When NaOsF6 in R-3, #148 is calculated with SevenNet-0 (machine-learned potential) (remark: without LO-TO splitting), the highest phonon wavenumber at q = 0 (without LO–TO splitting) is 628 1/cm.

We ran AM05 on SrIrZn in P-6m2, #187 and found that its cell volume per atom is 22.4 Å³/atom.

When AgCdBi in C2/m, #12 is calculated with HSE06, the computed VBM–CBM gap is 0.00 eV.

When Be2Ge2P3Sb in C2, #5 is calculated with HISS+SOC, the computed E_g^dir is 1.640 eV and the orientationally averaged effective hole mass (harmonic average) is 0.221 m_e.